DFT results

crystal, space group, case, method, surface energy σ [J/m²]
LaScSb, I4/mmm, "(100) surface, 6.7 Å film", GGA-PBEsol, 1.08
ordered In0.8Al0.2P (11-20), "R3m, no. 160", 8.3 Å thin film, GGA-PBE, 0.59
CdCuSe2 (11-20), "R3m, no. 160", 6.0 Å thin film, MACE-MPA-0 (machine-learned potential), 0.29
CoCrSi2 (001), "P21, no. 4", 9.1 Å thin film, MACE-MPA-0 (machine-learned potential), 2.06